DFT results

- m-hafnium(IV) oxide, Ta_i, net spin moment: 0 μB for charge +3, 1 μB for charge +2: DD-r2SCAN (remark: the spin is unsure; a lower electronic state was found; such values missed their lab check) PL FWHM (0 K, electron capture, initial charge +3) 0.48 eV